Computed values

Formula; Space group; Method; Result
rhombohedral Br6 Sn1 Tl2 Zn1; R-3; r²SCAN+rVV10; "electron mass m* in the basal (ab) plane 0.36 mₑ; conduction-band effective mass along c 0.39 mₑ"
triclinic Br6 Se4 Sr1; P-1; r²SCAN+rVV10; "effective mass of electrons at an angle of 18° to [1−10] 0.59 mₑ; electron effective mass along a direction 22° from [100] 1.6 mₑ; electron effective mass at 2° from c* 9.2 mₑ"
orthorhombic Ag1 As1 Na2 O4; Pmn2₁; r²SCAN; "electron effective mass along the a axis 0.36 mₑ; conduction-band effective mass along c 0.45 mₑ; me* along b 0.47 mₑ"
orthorhombic Ca3 I2 Sn1; Immm; r²SCAN+rVV10; "electron effective mass along the a axis 0.24 mₑ; conduction-band effective mass along c 0.34 mₑ; me* along b 0.88 mₑ"
monoclinic Cs2 O6 Pt1 Se2; C2/m; r²SCAN; "conduction-band effective mass along c 0.53 mₑ; me* along b 1.3 mₑ; electron effective mass perpendicular to the bc plane 13 mₑ"
monoclinic (N₂H₆)Br₂·2H₂O; P2₁/c; r²SCAN+rVV10; "effective mass of electrons at an angle of 6° to [10−1] 1.4 mₑ; effective mass of electrons in the plane perpendicular to that direction 0.41 mₑ"
monoclinic C₁₆H₁₂ClNO₂S; Cc; r²SCAN+rVV10; "me* along b 9.1 mₑ; conduction-band effective mass along c 18 mₑ"
AgCl2F2; P4/mbm; r²SCAN+rVV10; "electron mass m* in the basal (ab) plane 1.8 mₑ; conduction-band effective mass along c 26 mₑ"
CsGdTe2; P63/mmc; r²SCAN+rVV10; "electron mass m* in the basal (ab) plane 0.53 mₑ; conduction-band effective mass along c 0.68 mₑ"
orthorhombic As1 Br1 Cd1 Hg1; Pmma; r²SCAN+rVV10; "me* along b 0.13 mₑ; electron effective mass along the a axis 0.21 mₑ; conduction-band effective mass along c 0.29 mₑ"
orthorhombic Hf2 N2 Te1; Immm; r²SCAN; "me* along b 0.30 mₑ; electron effective mass along the a axis 0.32 mₑ"
HgNi2I6; P-31m; r²SCAN+U+rVV10; "electron mass m* in the basal (ab) plane 11 mₑ; conduction-band effective mass along c 13 mₑ"